Computed values

MgMnO2 in No. 123 | LDA (remark: not the ground state) | density of states within about 0.2 eV of the Fermi level: 0.314 states/eV per atom | mean Fermi velocity: 3.360 10⁵ m/s | spin polarisation near the Fermi level: -31.99 % | largest spin moment on one atom: 2.799 μB
Si5C3 in Cm, +2.25% shear strain between [001] and [010] | r2SCAN | density of states within about 0.2 eV of the Fermi level: 0.100 states/eV per atom | energy relative to the unstrained cell: 2.665 meV/atom | shear stress: 3.055 GPa